[HSE06 on r²SCAN geometries] Ta-doped InGaZnO4 (R3m, 25% of In sites substituted, 3.1×10²¹ cm⁻³), non-SOC calculation, crystal with distinct Ga and Zn layers, ordered array of charge-neutral dopants, undoped lattice constants from r2SCAN (remark: not checked against measurements): share of the conduction band edge on Ta = 12 %, spin splitting of the conduction band edge (minority minus majority) = 0.170 eV